First-principles data

With scalar-relativistic PBE0, we obtain for the Kr–Re pair (neutral atoms, isolated) (lowest electronic state found, head-on collision, by centre-of-mass energy) (remark: not checked against measurements; lacks spin-orbit coupling, which matters here) a r_min at 1 eV of 2.506 angstrom, a r_min at 3 eV of 2.124 angstrom, a r_min at 10 eV of 1.772 angstrom, a r_min at 30 eV of 1.482 angstrom and a r_min at 100 eV of 1.186 angstrom.
With scalar-relativistic CCSD(T), we obtain for an isolated pair of neutral Cl and Cu atoms (lowest electronic state found, head-on collision, by centre-of-mass energy) (remark: not checked against measurements) a r_min at 1 eV of 1.537 angstrom, a r_min at 3 eV of 1.475 angstrom, a r_min at 10 eV of 1.338 angstrom, a r_min at 30 eV of 1.143 angstrom, a r_min at 100 eV of 0.893 angstrom and a r_min at 300 eV of 0.691 angstrom.
With scalar-relativistic MP2, we obtain for the Si–Ru pair (neutral atoms, isolated) (lowest electronic state found, head-on collision, by centre-of-mass energy) (remark: not checked against measurements; far from CCSD(T), as second order isn't enough) a r_min at 1 eV of 1.564 angstrom, a r_min at 3 eV of 1.518 angstrom and a r_min at 10 eV of 1.396 angstrom.
Calculations on the Ar–Au pair (neutral atoms, isolated) (lowest electronic state found, head-on collision, by centre-of-mass energy) with scalar-relativistic MP2 (remark: not checked against measurements) yield a r_min at 1000 eV of 0.619 angstrom.
Calculations on the Xe–Re pair (neutral atoms, isolated) (lowest electronic state found, head-on collision, by centre-of-mass energy) with scalar-relativistic CCSD(T) (remark: not checked against measurements) yield a r_min at 300 eV of 1.024 angstrom, a r_min at 1000 eV of 0.762 angstrom and a r_min at 3000 eV of 0.560 angstrom.
Calculations on the Mg–Hf pair (neutral atoms, isolated) (lowest electronic state found, head-on collision, by centre-of-mass energy) with scalar-relativistic Hartree-Fock (remark: not checked against measurements; lacks spin-orbit coupling, which matters here) yield a r_min at 1 eV of 2.469 angstrom, a r_min at 3 eV of 2.107 angstrom, a r_min at 10 eV of 1.684 angstrom, a r_min at 30 eV of 1.340 angstrom and a r_min at 100 eV of 1.022 angstrom.
With scalar-relativistic Hartree-Fock, we obtain for the Sn–Te pair (neutral atoms, isolated) (lowest electronic state found, head-on collision, by centre-of-mass energy) (remark: not checked against measurements) a r_min at 1 eV of 2.081 angstrom, a r_min at 3 eV of 1.988 angstrom, a r_min at 10 eV of 1.800 angstrom, a r_min at 30 eV of 1.557 angstrom, a r_min at 100 eV of 1.259 angstrom and a r_min at 300 eV of 1.006 angstrom.
Calculations on the S–Xe pair (neutral atoms, isolated) (lowest electronic state found, head-on collision, by centre-of-mass energy) with scalar-relativistic CCSD(T) (remark: not checked against measurements) yield a r_min at 1 eV of 2.234 angstrom, a r_min at 3 eV of 1.957 angstrom, a r_min at 10 eV of 1.695 angstrom, a r_min at 30 eV of 1.441 angstrom, a r_min at 100 eV of 1.137 angstrom and a r_min at 300 eV of 0.845 angstrom.